DFT results

[DFT (r2SCAN)] CsCl-type ZrOs: compression modulus = 220 GPa
[DFT (r2SCAN)] B2 LuIr [Pm-3m]: compression modulus = 160 GPa